{"compound": "freestanding HfO2 membrane with (010) faces and 4 cation layers, derived from the polar oIII polymorph (Pca2_1)", "system": "polar c axis, 2 O replaced with F (2 F per O) on each face of a 26 Å² surface cell", "method": "LDA on r2SCAN+rVV10 geometries", "remark": "not checked against measurements; the bare film is only metastable; it may have no barrier to the lower form; only metastable", "substitution energy per O replaced with 2 F, relative to the clean slab, with HF as reactant and H2O as by-product (negative if exothermic) [eV]": -2.560}
{"compound": "a free-standing (001) film of 6 cation layers cut from polar orthorhombic (Pca21) ZrO2", "system": "polar axis c, with 1 H2O taken up on each face and 1 × (H⁺ taken off on the positive face and H⁺ added on the negative face) per 27 Å² cell", "method": "r2SCAN on r2SCAN+rVV10 geometries", "remark": "not checked against measurements; rough, as the bare film leaves this phase", "H2O adsorption energy per cell relative to the bare film (negative = favorable) [eV]": -2.457}